Simulation summary

When F at the Σ11 [1-10] symmetric tilt grain boundary with (113) boundary plane in fcc Al (substitutional at Al site, 7.56 solute atoms/nm²) is calculated with r²SCAN (remark: the solute changed the boundary's structure), the shortest F-Al distance is 1.81 Å and the expansion normal to the boundary, relative to the clean one is -0.09 Å.